[r2SCAN+rVV10] MgSb2S4 (space group Cmc21): volumetric mass density = 3.90 g cm⁻³, formation energy ΔE_cp relative to the most competing phases = 0 meV atom⁻¹, cohesion energy = 3.53 eV/atom
[r2SCAN] Ca3TiOS4 (space group Pnnm): total magnetic moment per atom = 0.0 μB/atom
[r2SCAN] Hf2C (space group Fd-3m): total magnetic moment per atom = 0.0 μB/atom
[r2SCAN+rVV10] ScWP2 (space group P63mc): total magnetic moment per atom = 0.0 μB/atom
[r2SCAN] Co3RhSi2 (space group Pmn21) (remark: the magnetic order is undecided): largest local moment = 1.39 μB, saturation magnetic polarisation J_s = 0.21 T, abs((N_↑ − N_↓)/(N_↑ + N_↓)) at E_F = 10 %, ferromagnetic stabilization energy relative to the lowest competing magnetic order = -3 meV per magnetic atom
[HSE06] Rb2NiCr2Te4 (space group Fmmm): computed min. direct gap = 1.63 eV
[r2SCAN] Co3Ni3C (space group P-3m1): ΔE_f = 0.1 eV/atom
[PBEsol+DMFT at 600 K with a fixed double counting] CsTi3Bi3 (space group Immm), double counting: fixed, bands: pbesol, kelvin: 600: minimum of the magnetic-ion character at the VBM and at the CBM (DMFT, 0 if gapless or if the gap is set by a wide band) = 0.00 %
[r2SCAN+U] Ca3Co2O5 (space group Pmn21): volumetric mass density = 4.05 g cm⁻³, formation energy ΔE_cp relative to the most competing phases = 23 meV atom⁻¹
[G0W0 from r2SCAN] calcium metaborate (CaB2O4) (space group P21/c), start: r²SCAN: minimum direct gap from r²SCAN-based G₀W₀ = 9.97 eV, G₀W₀/r²SCAN gap difference E_g(direct) − E_g(fundamental) = 0.00 eV
[r2SCAN+rVV10] Ga3CrTe6 (space group P-1): ΔE_f = -0.3 eV/atom
[r2SCAN+rVV10] Ni2Cr2Se5 (space group C2/c): total magnetic moment per atom = 0.0 μB/atom
[r2SCAN] V3Mn3Ga2 (space group Pn-3m): ΔE_f = -0.3 eV/atom
[r2SCAN+U] MnFeF6 (space group C2/c): computed min. direct gap = 1.80 eV
[PBEsol] Hf2Mn3Al (space group P63/mmc): atomic volume = 14 Å³ per atom
[r2SCAN+rVV10] Zn3AlAs3 (space group P2/m): ΔE_f = -0.3 eV/atom